Calculated properties

r²SCAN gives tetragonal BaPdInSi2 (space group I4mm) an electron-phonon resistivity at 300 K of 37 μΩ·cm. r²SCAN predicts that tetragonal Zr3In2Ga (space group P4/mmm) has an electron-phonon resistivity at 300 K of 18 μΩ·cm. r²SCAN gives orthorhombic WRuIrRh (space group Pmmm) (at the lattice parameters of WRuIrCo) an electron-phonon resistivity at 300 K of 7 μΩ·cm. r²SCAN predicts that orthorhombic NbNiPt2 (space group Pmmn) has an electron-phonon resistivity at 300 K of 19 μΩ·cm.